Calculated properties

Crystal; Symmetry; Case; Functional; Remark; Result
Ni4Sc3Ge4; Immm; neutral antisite nickel on the germanium sublattice (9-fold site), supercell size: 33 atoms, reference: pure elements; HSE; doubtful: it includes the strain energy of another functional's geometry; ΔEf 1.81 eV
Cd5S2Se2Te; Cm; -; PET-OMAD-S (machine-learned potential); -; minimum optical phonon frequency ω_min at the Γ point (imaginary modes negative) 30.21 cm-1
Pt2TiZrSi2; R3m; -; r2SCAN+SOC; -; hole effective mass (harmonic mean over directions) 0.570 m_e
Sc5Te2; Cmcm; neutral tellurium interstitial, calculated in a cell of 28 atoms; r2SCAN+SOC; -; N(E) within ~0.4 eV of EF 0.862 states/eV per atom
GaPtRh6; C2/m; neutral antisite platinum on the rhodium sublattice (next to 3 Ga, 1 Pt and 8 Rh), supercell size: 32 atoms, reference: pure elements; r²SCAN; -; ΔEf -0.03 eV
KICl2; C2/c; (001) slab, 4.3 Å thick film; SevenNet-l3i5 (machine-learned potential); -; γ_surf 0.06 J/m^2
HgCdTe2; Pnma; (001) slab, 18.0 Å thick film; DFT-LDA; -; CBM depth below vacuum 4.37 eV
Al5NiRh2Ru2; P4mm; -; PET-OMat-S (machine-learned potential); -; bulk modulus K 184 GPa